When CCHCHCHC/TaSi2(10-12) (Si-terminated) is calculated with RPBE//rev-vdW-DF2 (remark: the same calculation in rev-vdW-DF2 missed its lab check), the energy of formation from CH4(g) and H2(g) is 7.10 eV.
When adsorbed CCH2CH2C on Ir(111) is calculated with optB88-vdW//rev-vdW-DF2 (remark: the same calculation in rev-vdW-DF2 missed its lab check), the energy of formation from CH4(g) and H2(g) is 2.77 eV.
When adsorbed CCHCHCHCC on Ru(10-15) is calculated with RPBE//rev-vdW-DF2 (remark: the same calculation in rev-vdW-DF2 missed its lab check), the energy of formation from CH4(g) and H2(g) is 7.06 eV.
We ran r²SCAN+rVV10//rev-vdW-DF2 on CH3CCHC adsorbed on Co(0001) (remark: the same calculation in rev-vdW-DF2 missed its lab check) and found that its energy of formation from CH4(g) and H2(g) is 4.82 eV.
We ran RPBE//rev-vdW-DF2 on atomic Si adsorbed on Si-terminated C49-TiSi2(021) (axes a < c < b) (remark: the same calculation in rev-vdW-DF2 missed its lab check) and found that its energy of formation from SiH4(g) and H2(g) is 0.00 eV.
When Ti on Hf's site near the interface of amorphous HfO2 on amorphous SiO2 (0.4 Å into the amorphous HfO2 from interface 2, at a site bonded to 7 O, Fermi level at the VBM of amorphous HfO2, against hcp Ti and hcp Hf) is calculated with HISS (remark: one site in one model; not converged with the cell's size; a hybrid's energy for a metal is a doubtful reference; not checked against measurements), the defect formation energy in charge state -1 is 4.98 eV.
We ran hybrid DFT (HSE06) on a-In-Ga-O (In:Ga = 3:1) containing an H_i defect (averaged over 8 sites with the hydroxyl O coordinated by 2 In and 1 Ga, E_F at the CBM, referenced to ½H2) (remark: a learned potential made the glass; not checked against measurements) and found that its formation energy in charge state +1 is -0.85 eV.
When a vacant O site near the interface of orthorhombic-phase Hf0.5Zr0.5O2(100) on amorphous SiO2 (3.0 Å into the amorphous SiO2 from interface 1, at a site bonded to 2 Si, Fermi level at the VBM of orthorhombic Hf0.5Zr0.5O2, against O2 molecules) is calculated with DFT (r2SCAN) (remark: one site in one model; not checked against measurements), the defect formation energy in charge state +2 is 2.52 eV, the defect formation energy in charge state +1 is 4.41 eV and the defect formation energy in charge state 0 is 5.63 eV.
We ran optB88-vdW//rev-vdW-DF2 on SiHCl adsorbed on Si-terminated ZrSi2(021) (axes c < a < b) (remark: the same calculation in rev-vdW-DF2 missed its lab check; some starts fell apart, so it may be short-lived) and found that its energy of formation from SiH4(g), HCl(g) and H2(g) is -1.61 eV.
When SiCl3/NiSi2(111) (Si-terminated) is calculated with optB88-vdW//rev-vdW-DF2 (remark: the same calculation in rev-vdW-DF2 missed its lab check), the energy of formation from HCl(g), SiH4(g) and H2(g) is -3.48 eV.
We ran PBEsol on r²SCAN geometries on the neutral point defect V_Si in MoSi2 (space group I4/mmm, no. 139) (remark: not checked against measurements; may not be converged with the cell's size) and found that its formation energy relative to bulk Si is 2.60 eV.
When adsorbed B2 on Mo(321) is calculated with r²SCAN+rVV10//rev-vdW-DF2 (remark: the same calculation in rev-vdW-DF2 missed its lab check), the energy of formation from BH3(g) and H2(g) is -3.05 eV.